Simulation summary

formula & space group & system & theory & result \\
\hline
Sn$_{2}$F & No. 65 & without spin polarization & r2SCAN+rVV10 & calculated density 5.36 g/cc; cohesive energy of the solid 3.71 eV per atom; total density of states (TDOS) at E$_{F}$ 0.003 per eV per atom \\
NiFeNbAs & No. 131 & - & r2SCAN+rVV10 & calculated density 8.70 g/cc; formation energy with respect to competing phases 238 meV atom⁻¹; cohesive energy of the solid 5.14 eV per atom; total density of states (TDOS) at E$_{F}$ 0.18 per eV per atom \\
Zr2GeN4 & I-42d & - & DFT-r2SCAN & calculated density 5.63 g/cc; cohesive energy of the solid 6.06 eV per atom \\
VGd & No. 12 & - & DFT-r2SCAN & calculated density 7.13 g/cc; formation energy with respect to competing phases 71 meV atom⁻¹; cohesive energy of the solid 4.28 eV per atom; total density of states (TDOS) at E$_{F}$ 0.90 per eV per atom \\